* YFe3Si2 [No. 191]: r²SCAN unscreened Drude plasma frequency ħω_p 1.69 eV, unscreened plasma energy (minimum over polarisation directions) 1.62 eV, position of the lowest plasmon resonance 17.88 eV, plasmonic quality factor −ε1/ε2 at 633 nm 0.07, absorptance averaged over the solar spectrum in the opaque limit 44 %, VLT (10 nm film) 26 %
* CaYNi2Si4 [Amm2]: r²SCAN unscreened Drude plasma frequency ħω_p 4.89 eV, unscreened plasma energy (minimum over polarisation directions) 3.68 eV, position of the lowest plasmon resonance 16.50 eV, absorptance averaged over the solar spectrum in the opaque limit 46 %, VLT (10 nm film) 33 %, spectral width of the indefinite-permittivity range 0.00 eV